Simulation summary

Ba2Fe2P2N [C2/m] was studied in r2SCAN meta-GGA, where its mean electron mass equals 1.30 electron masses.
Within r²SCAN+rVV10, Sr3O(OH)4 [P-3m1] is found to have a mean electron mass of 0.49 electron masses.
Within r²SCAN+rVV10, C6H8K2O8 [P21/c] is found to have a mean electron mass of 28.00 electron masses.
Within r²SCAN+rVV10, C19H15N3O3 [P-1] is found to have a mean electron mass of 7.30 electron masses.